DFT results

formula  symmetry  case  functional  remark  result
CuYOTe  P4/nmm, No. 129  -  TASK  doubtful  directional harmonic mean hole mass ⟨1/mh*⟩⁻¹ 0.531 mₑ
Cu2MoBr6  R-3  +2.4% biaxial strain in the (0001) plane  r2SCAN+D3(BJ)  -  DOS near EF (about ±0.2 eV) 0.614 states/eV per atom; spin polarisation near the Fermi level 98.84 %; maximum site-projected spin moment 2.001 μB; strain energy per atom 5.616 meV per atom; half-trace of the in-plane stress tensor (compression negative) 1.325 GPa
Mg6SeO5  P31m  -  BLYP  -  ΔHf -2.60 eV atom⁻¹
SnSi3  Pmmn  -1.5% biaxial strain in the (010) plane  LDA  -  volume 22.4 A^3/atom
HgCd3S2Se2  R3m, No. 160  +1.12% [0001]/[11-20] shear strain  HSE06  -  calculated bandgap energy 0.98 eV
AlW3Nb2  R-3m, No. 166  -  HSE06  -  calculated bandgap energy 0.00 eV
AuNiTe  P4/nmm, No. 129  -  MACE-MPA-0 (machine-learned potential)  -  elastic stiffness c44 7.63 GPa; Poisson's ratio (Hill) 0.419; longitudinal wave velocity of the polycrystalline aggregate 2.854 km s⁻¹; transverse sound velocity vt of the polycrystalline aggregate 1.065 km s⁻¹; Debye temperature (elastic) 134.5 K
AlV3O6  R3  -  SOGGA  not the ground state  volume 9.5 A^3/atom